Computed values

Crystal  Case  Method  Remark  Energy relative to the antipolar Pbca film [meV per formula unit]
P42/nmc-phase ZrO2 whose cation sites are 6.25% Al and whose O sites are 1.56% vacant, the vacancies compensating the dopant  film constrained in plane to the (111) net of the polar phase, biaxially strained by -2%, own lowest-energy orientation, alloy modeled by one Zr30Al2O63 SQS  HSE06 on r2SCAN+rVV10 geometries  the same calculation in r2SCAN+rVV10 missed its lab check  -25.9